Simulation summary

B20 MnSi, (001) slab, 4.5-Å-thick slab / DFT-LDA / net spin moment: 1.0 μ_B/atom
CoPtNi [I4mm], (110) slab, 9.3-Å-thick slab / DFT (PBEsol) / net spin moment: 1.0 μ_B/atom
CaRuO3 [Pnma] / DFT (PBEsol) / net spin moment: 0.2 μ_B/atom
MnFeCo [Fmm2], (100) surface, 4.1 Å film / DFT (PBEsol) (remark: doubtful) / net spin moment: 2.2 μ_B/atom
RuFe [Pm-3m], (110) surface, 10.5 Å film / vdW-DF-cx / net spin moment: 1.5 μ_B/atom
CsMoFeP2 [I-4m2], (100) slab, 5.9-Å-thick slab / DFT (PBE) / net spin moment: 0.5 μ_B/atom
LiMnAs [P4/nmm] / r2SCAN meta-GGA (remark: not the ground state) / net spin moment: 1.1 μ_B/atom
FeCoNi [P3m1], (11-20) slab, 6.1-Å-thick slab / DFT (PBE) / net spin moment: 1.7 μ_B/atom
Ir2Ni, film with its surfaces parallel to the (0001) planes, parent-cubic {111} orientation, thickness of about 13 Å, with replacement of the outermost iridium by ruthenium / DFT (PBE) (remark: doubtful) / net spin moment: 0.1 μ_B/atom
Ta2VCo6Ni3 [R3m] / r2SCAN meta-GGA (remark: doubtful) / net spin moment: 0.3 μ_B/atom
SmOCl [P4/nmm], (100) surface, 3.9 Å film / r2SCAN meta-GGA / net spin moment: 1.7 μ_B/atom
face-centered cubic Co, (111) slab, 18.3-Å-thick slab / RPBE / net spin moment: 1.7 μ_B/atom